{"formula": "Sr3Sn4Sb", "sg": "I4/mcm", "case": "K substituting for Sr (11-fold site), 1 in 12", "xc": "WC", "average DOS within approximately ±0.4 eV of the Fermi level [states/eV per atom]": 0.513}
{"formula": "LaIrPdGa2", "sg": "P4/nmm", "case": "neutral palladium vacancy, 30 atoms/cell", "xc": "optB88-vdW", "average DOS within approximately ±0.4 eV of the Fermi level [states/eV per atom]": 0.670}
{"formula": "IrAg2Zn5", "sg": "C2/m", "xc": "HISS", "average DOS within approximately ±0.4 eV of the Fermi level [states/eV per atom]": 0.227}
{"formula": "Ni6In2SnSb", "sg": "P-6m2", "case": "Co substituting for Ni (next to 2 In, 6 Ni and 3 Sb), 1 in 24", "xc": "vdW-DF-cx", "average DOS within approximately ±0.4 eV of the Fermi level [states/eV per atom]": 0.644}
{"formula": "Au8Cu", "sg": "I4/mmm", "case": "neutral interstitial oxygen atom, 27 atoms/cell", "xc": "MVS", "average DOS within approximately ±0.4 eV of the Fermi level [states/eV per atom]": 0.237}
{"formula": "InGaAs2", "sg": "R-3m", "xc": "DFT (r2SCAN)", "average DOS within approximately ±0.4 eV of the Fermi level [states/eV per atom]": 0.478}
{"formula": "TiMoN", "sg": "P4/nmm", "case": "neutral Ti vacancy, 24-atom cell", "xc": "SCAN+rVV10", "average DOS within approximately ±0.4 eV of the Fermi level [states/eV per atom]": 0.486}
{"formula": "Ni3Bi2Se2", "sg": "I213", "case": "Te substituting for Se, 1 in 8", "xc": "r2SCAN+SOC", "average DOS within approximately ±0.4 eV of the Fermi level [states/eV per atom]": 0.413}